Simulation summary

Crystal, Space group, Case, Functional, Remark, Result
wurtzite gallium nitride, -, "vacancy-Al pair (v_N–Al_Ga), total magnetic moment 1 μB for q = +2 and 0 μB for q = +1", DD-r2SCAN, "one charge is never the lowest (negative U); the pair isn't bound at some charges; such barriers missed their lab check, and real ones can be far lower", "activation barrier for capture of an electron at charge +2, Marcus model 1.11 eV; classical barrier for hole capture at charge state +1 (configuration-coordinate diagram) 0.01 eV; Marcus activation energy for hole capture by the defect in charge state +1 0.01 eV"
diamond cubic silicon, -, "O-Au pair (O_i–Au_Si), total magnetic moment 0 μB for q = +1 and 1 μB for q = 0", r2SCAN meta-GGA, "such barriers missed their lab check, and real ones can be far lower", "activation barrier for capture of an electron at charge +1, Marcus model 1.20 eV; classical barrier for hole capture at charge state 0 (configuration-coordinate diagram) 0.03 eV; Marcus activation energy for hole capture by the defect in charge state 0 0.02 eV"
rutile TiO2, P42/mnm, "Co on Ti's site, net spin 2 μB at charge +1 and 1 μB at charge 0", r2SCAN meta-GGA, "one charge is never the lowest (negative U); the same atoms are lower as another defect; one charge would lose its carrier to a band; depends on the cell's size; from an extrapolated curve; such barriers missed their lab check, and real ones can be far lower", "activation barrier for capture of an electron at charge +1, Marcus model 1.08 eV"
4H-SiC, P63mc, "B on C's site next to Mg on Si's site, on the hexagonal site of Si and the quasi-cubic site of C, net spin 2 μB at charge +1 and 1 μB at charge 0, in a metastable form at charge +1", HISS, "one charge is never the lowest (negative U); such barriers missed their lab check, and real ones can be far lower", Marcus activation energy for hole capture by the defect in charge state 0 0.00 eV